With our DFT code (LDA), we obtain for ⅓ F + ⅓ I + ⅓ OLi on Ge(111) at −2% strain a grafting reaction energy of -0.783 eV per site and an ionization potential (IP) of 4.45 eV.
With VASP (PBE), we obtain for −1.5%-strained cubic SiC(111) with its carbon face terminated by equal fractions of CN, fluorine and phosphorus a grafting reaction energy of 0.696 eV per site, an ionization potential (IP) of 9.05 eV and an electron affinity χ of 7.81 eV.
Calculations on the Si-polar (111) surface of zinc-blende SiC at −3% applied strain with CN at two-thirds of the sites and antimony at the rest with our DFT code (LDA) yield a grafting reaction energy of 0.510 eV per site, an ionization potential (IP) of 9.04 eV and an electron affinity χ of 7.96 eV.
Calculations on F/CN-functionalized Si(111) (F:CN = 2:1, ε = +2%) with VASP (PBE) yield a grafting reaction energy of -0.556 eV per site and an ionization potential (IP) of 7.60 eV.
Calculations on H/Br co-terminated 3C-SiC(111) (Si face, θ_H = 2/3, θ_Br = 1/3) with VASP (PBE) yield a grafting reaction energy of -0.228 eV per site, an ionization potential (IP) of 6.26 eV and an electron affinity χ of 4.91 eV.
With VASP (PBE), we obtain for the Si(111) surface with 2/3 ML of H and 1/3 ML of I at a strain of +2% a grafting reaction energy of -0.246 eV per site, an ionization potential (IP) of 4.94 eV and an electron affinity χ of 4.49 eV.
With DFT-PBEsol, we obtain for H/OLi-modified (111) diamond (θ_H = 2/3, θ_OLi = 1/3) a grafting reaction energy of 0.120 eV per site.
With VASP (PBE), we obtain for the (111) diamond surface with 2/3 ML F and 1/3 ML H coverage at a strain of −1.7% a grafting reaction energy of 0.736 eV per site.